{"compound": "Ti5MoCo4", "space_group": "P4/mmm", "system": "+1.5% biaxial strain in the (110) plane", "method": "HSE06", "theoretical band gap [eV]": 0.0}
{"compound": "La3SnN", "space_group": "Imm2, No. 44", "method": "SG4", "theoretical band gap [eV]": 0.0}
{"compound": "zinc-blende ZnS", "space_group": "F-43m", "system": "+1.6% biaxial strain in the (110) plane", "method": "QSGW", "theoretical band gap [eV]": 4.0, "measured": "unstrained ZnS (sphalerite, F-43m): band gap = 3.6 eV"}
{"compound": "NaAl2BiO6", "space_group": "R3, No. 146", "method": "TM", "theoretical band gap [eV]": 0.6}
{"compound": "Ta3P5", "space_group": "Cmcm", "system": "-1.5% biaxial strain in the (010) plane", "method": "HSE06", "theoretical band gap [eV]": 0.0}
{"compound": "MgBeZn2Te4", "space_group": "P3m1, No. 156", "method": "PBEsol+U", "theoretical band gap [eV]": 1.8}
{"compound": "Ti3Pt3Ge2C", "space_group": "I-4m2, No. 119", "method": "mBEEF", "theoretical band gap [eV]": 0.7}
{"compound": "MgZrO3", "space_group": "Imma, No. 74", "method": "HSE06", "theoretical band gap [eV]": 4.8}